crystal & space group & case & method & remark & result \\
\hline
Pd6Cu2Ge & C2/m & Ga on the Ge site, substitution level 1/4 & HSE & - & density of states N(E) averaged over approximately E_F ± 0.4 eV 0.304 states/eV per atom \\
Hf5Ru4Zn & P4/mmm & (110) surface, 9.1 Å thin film & GGA-PBEsol & - & work function Φ 4.4 eV \\
CsCuZnSe2 & Cmme & - & HSE & - & calculated largest energy gap near the Fermi level 3.098 eV; calculated ε(lowest unoccupied) − ε(highest occupied) 3.098 eV \\
Hf4SiP & P4/mcc & (101) surface, 6.0 Å thin film & BLYP & doubtful: it includes the strain energy of another functional's geometry & specific surface energy 1.6 J m⁻² \\
InGa3P3As & R3m & (11-20) surface, 7.9 Å thin film & HSE & - & mean nearest-neighbour distance 2.383 Å; distance between the top and bottom atomic planes of the slab 7.141 Å; smallest interatomic separation 2.324 Å \\
In3Al2P4As & C2 & - & PET-OMAD-S (machine-learned potential) & - & bulk modulus B 69 GPa \\
Sb2Se2Te & R3m & As on the Se site (6-fold site), substitution level 1/14 & PBEsol+D3(BJ) & doubtful: it includes the strain energy of another functional's geometry & energy of substitution 1.0 eV \\
MgSnF6 & R-3 & (11-20) surface, 5.3 Å thin film & PET-MAD-S 1.6+D3(BJ) (machine-learned potential) & doubtful: the cells may differ in a second way, such as a distortion that only some of them made, so their differences needn't come from the stated change & specific surface energy 0.8 J m⁻² \\
TiNbMo & P3m1 & (11-20) surface, 8.9 Å thin film & GGA-PBEsol & - & density of states N(E) averaged over approximately E_F ± 0.2 eV 1.211 states/eV per atom \\
CaMg5Ga2 & Immm & - & AM05 & - & density of states N(E) averaged over approximately E_F ± 0.4 eV 0.389 states/eV per atom \\
Sc3GaO & Pmmm & - & r²SCAN & - & calculated energy gap 0.0 eV \\
Zn2HfO4 & C2/m & - & r²SCAN & - & electron effective mass m* 0.36 m0 \\